Calculated properties

Within DFT (r2SCAN), Al$_{3}$V [I4/mmm, No. 139] (D022 structure, in shear on (001) along [110], other stresses relaxed) (remark: run without spin, though a magnetic state lies lower at the highest stress; past the first instability in r2SCAN) is found to have a shortest V-Al distance (among the unstrained crystal's neighbours, at the highest stress) of 2.64 Å, a longest V-Al distance (among the unstrained crystal's neighbours, at the highest stress) of 3.15 Å, a shortest Al-Al distance (among the unstrained crystal's neighbours, at the highest stress) of 2.55 Å and a longest Al-Al distance (among the unstrained crystal's neighbours, at the highest stress) of 3.10 Å.